DFT results

DFT-r2SCAN predicts that boron impurity at the Σ5 (210)[001] symmetric tilt boundary in fcc iridium (interstitial solute, areal density 3.03 nm⁻²) has a shortest B-Ir distance of 2.09 Å, a Bader charge of the B solute of 0.35 e and an expansion normal to the boundary, relative to the clean one of 0.17 Å.